First-principles data

Formula, Space group, System, Theory, Remark, Result
alpha-quartz SiO2, P3221, "As on Si's site next to B on Si's site, charge 0", r2SCAN, such values missed their lab check, initial-state ΔBE(O 1s) vs. defect-free crystal (single atom at r = 4.3 Å from defect center) -0.21 eV; initial-state ΔBE(Si 2p) vs. defect-free crystal (single atom at r = 4.5 Å from defect center) 0.48 eV
monoclinic hafnium oxide, -, "lithium interstitial defect, defect charge of +1", r2SCAN, such values missed their lab check, "initial-state ΔBE(O 1s) vs. defect-free crystal (single atom at r = 2.9 Å from defect center) 0.21 eV; initial-state ΔBE(O 1s) vs. defect-free crystal (single atom at r = 3.2 Å from defect center) 0.20 eV; initial-state ΔBE(O 1s) vs. defect-free crystal (single atom at r = 3.4 Å from defect center) 0.19 eV; initial-state O 1s core-level binding-energy shift relative to the perfect crystal, averaged over 2 atoms 3.9 Å from the defect center 0.34 eV; initial-state ΔBE(O 1s) vs. defect-free crystal (single atom at r = 4.3 Å from defect center) 0.30 eV; initial-state ΔBE(O 1s) vs. defect-free crystal (single atom at r = 4.4 Å from defect center) 0.34 eV"
monoclinic gallium oxide, -, "missing oxygen atom complexed with a magnesium substitutional on gallium, charge -1, O position with CN 3 and d(O–Ga) = 1.84–1.94 Å, plus Ga position with CN 6 and d(Ga–O) = 1.94–2.07 Å", r2SCAN, such values missed their lab check, "initial-state O 1s core-level binding-energy shift relative to the perfect crystal, averaged over 2 atoms 2.2 Å from the defect center -0.87 eV; initial-state O 1s core-level binding-energy shift relative to the perfect crystal, averaged over 2 atoms 2.3 Å from the defect center -0.65 eV; initial-state ΔBE(O 1s) vs. defect-free crystal (single atom at r = 2.9 Å from defect center) -0.18 eV; initial-state ΔBE(O 1s) vs. defect-free crystal (single atom at r = 3.0 Å from defect center) -0.75 eV; initial-state O 1s core-level binding energy shift relative to the pristine crystal, averaged over 2 atoms at 3.1 Å from the defect center (lower value of 2 inequivalent site types at that distance) -0.42 eV; initial-state O 1s core-level binding energy shift relative to the pristine crystal for an atom 3.1 Å from the defect center (higher value of 2 inequivalent site types at that distance) -0.31 eV"
InGaZnO₄ (IGZO), "P2/m, #10", "selenium substitutional on oxygen, row-type Ga/Zn order, net charge +2, at the O position 1.90 Å from 2 Ga and between 1.99 and 2.34 Å from 2 Zn", r2SCAN, such values missed their lab check, "initial-state ΔBE(O 1s) vs. defect-free crystal (single atom at r = 1.8 Å from defect center) 2.06 eV; initial-state O 1s core-level binding-energy shift relative to the perfect crystal, averaged over 2 atoms 2.9 Å from the defect center 0.47 eV; initial-state O 1s BE shift vs. pristine bulk (2-atom average, 3.1 Å from defect center, 3rd highest value of 3 site types there) 0.49 eV; O 1s binding-energy shift from the defect-free crystal in the initial-state approximation (average of 2 atoms 3.1 Å from the defect center, 2nd highest shift of 3 distinct groups at that distance) 0.86 eV; initial-state O 1s core-level binding-energy shift relative to the perfect crystal (single atom 3.1 Å from the defect center, highest value among 3 inequivalent sites at that distance) 1.30 eV; initial-state ΔBE(O 1s) vs. defect-free crystal (single atom at r = 3.4 Å from defect center) 0.59 eV"
monoclinic ZrO2, P21/c, "Al on Zr's site next to N on O's site, charge +2, on the O site with 3 Zr at 2.05 to 2.16 Å", r2SCAN, such values missed their lab check, "O 1s binding energy shift from the defect-free crystal in the initial-state approximation, for one atom 1.9 Å from the defect centre (lower value of 2 site types at this distance) 1.76 eV; initial-state O 1s core-level binding energy shift relative to the pristine crystal for an atom 1.9 Å from the defect center (higher value of 2 inequivalent site types at that distance) 2.14 eV; initial-state O 1s core-level binding-energy shift relative to the perfect crystal, averaged over 2 atoms 2.4 Å from the defect center 0.26 eV; O 1s binding energy shift from the defect-free crystal in the initial-state approximation, for one atom 2.8 Å from the defect centre (lower value of 2 site types at this distance) 0.28 eV; initial-state O 1s core-level binding energy shift relative to the pristine crystal for an atom 2.8 Å from the defect center (higher value of 2 inequivalent site types at that distance) 0.37 eV; initial-state O 1s core-level binding-energy shift relative to the perfect crystal, averaged over 2 atoms 3.1 Å from the defect center 0.45 eV"
ordered Hf₀.₅Zr₀.₅O₂, "Pc, #7", "fluorine substitutional on oxygen, polar orthorhombic, layer-by-layer Hf/Zr ordering on (001), defect charge -1, O site (nearest neighbors: 2 Zr at 2.03–2.16 Å, 1 Hf at 2.13 Å)", r2SCAN, such values missed their lab check, "initial-state ΔBE(O 1s) vs. defect-free crystal (single atom at r = 2.4 Å from defect center) -0.09 eV; initial-state ΔBE(O 1s) vs. defect-free crystal (single atom at r = 2.5 Å from defect center) -0.15 eV; initial-state ΔBE(O 1s) vs. defect-free crystal (single atom at r = 2.6 Å from defect center) -0.06 eV; initial-state ΔBE(O 1s) vs. defect-free crystal (single atom at r = 2.7 Å from defect center) -0.09 eV; O 1s binding energy shift from the defect-free crystal in the initial-state approximation, for one atom 2.8 Å from the defect centre (lower value of 2 site types at this distance) -0.26 eV; initial-state O 1s core-level binding energy shift relative to the pristine crystal for an atom 2.8 Å from the defect center (higher value of 2 inequivalent site types at that distance) -0.13 eV"
α-alumina, -, "arsenic substitutional on aluminum, defect charge of +2", r2SCAN, such values missed their lab check, "initial-state O 1s core-level binding-energy shift relative to the perfect crystal, averaged over 3 atoms 1.8 Å from the defect center 2.17 eV; initial-state O 1s core-level binding-energy shift relative to the perfect crystal, averaged over 3 atoms 1.9 Å from the defect center 2.03 eV; initial-state O 1s core-level binding-energy shift relative to the perfect crystal, averaged over 3 atoms 3.2 Å from the defect center 0.81 eV"